We ran PBEsol + Landauer transport on Ni substituting for Al at the Σ5 (310)[001] symmetric tilt grain boundary in CsCl-type RuAl (3.55 solute atoms per nm²) (remark: the same calculation in r2SCAN missed its lab check on pure metals' clean boundaries; what a magnetic solute adds depends strongly on the functional; the functionals differ on the solute's moment; may not be converged; its magnetic state is unsure) and found that its AR_↑ is 4.66 fΩ m² and its AR_↓ is 4.66 fΩ m².
When Mn at the symmetric Σ11 (113)[11̄0] tilt GB in face-centered cubic Cu (substitutional (Cu replaced), solute loading 3.14 atoms per nm²) is calculated with PBEsol + Landauer transport (remark: the same calculation in r2SCAN missed its lab check on pure metals' clean boundaries; what a magnetic solute adds depends strongly on the functional; may not be converged), the AR_↑ is 0.166 fΩ m² and the AR_↓ is 0.827 fΩ m².